First-principles data

formula & space group & case & method & remark & result \\
\hline
Zr2TaSi9C12 & P31m & - & GFN1-xTB (tight binding) & - & volume per atom 12.4 Å3/atom \\
GaAlNP & P3m1 & (11-20) surface, 3.5 Å film & PBEsol & - & surface energy 0.49 J/m2 \\
InSb$_{3}$Te$_{6}$ & - & neutral Te-site vacancy (site 1 of 6) in a sheet, supercell of 20 atoms & PBEsol & - & calculated occupied-unoccupied gap 0.000 eV \\
monoclinic Sb$_{7}$AsS$_{12}$ & Pm & - & GLLB-SC & - & calculated E$_{g}$ 1.90 eV \\
orthorhombic CuTeBr & Fddd & isolated sheet, 2-layer stack & rSCAN & - & CBM depth below vacuum 4.29 eV \\
orthorhombic ordered Ga$_{0.5}$Al$_{0.5}$P$_{0.25}$As$_{0.75}$ & Amm2 & - & HSE06 & - & calculated E$_{g}$ 1.91 eV \\
orthorhombic TaV$_{2}$C$_{3}$ & Immm & - & rSCAN & doubtful: it includes the strain energy of another functional's geometry & formation energy referenced to the Fm$\bar{3}$m phases of TaC and VC 39.77 meV/atom \\
Zr$_{2}$CS MAX phase & - & (11$\bar{2}$0)-oriented surface, 5.1 Å thick film & PBEsol & - & DOS within ~0.2 eV of E$_{F}$ 0.448 states/eV per atom \\